Simulation summary

Task: estimate the r2SCAN meta-GGA result for monoclinic Ca4PCl5 (No. 12) (-2% uniaxial strain along [100]).
Answer: unit-cell edge length a 17.14 Å, length of lattice vector b 4.116 Å, lattice constant c 7.987 Å, ρ_calc 2.253 g/cm3, average nearest-neighbour interatomic distance 2.767 Å and d_min(Ca–first shell) 2.724 Å

Q: What does r2SCAN meta-GGA give for tetragonal Y3RuAu2 (No. 123)?
A: The unit-cell edge length a is 3.499 Å, the lattice constant c is 10.71 Å, the ρ_calc is 9.652 g/cm3 and the average nearest-neighbour interatomic distance is 3.026 Å.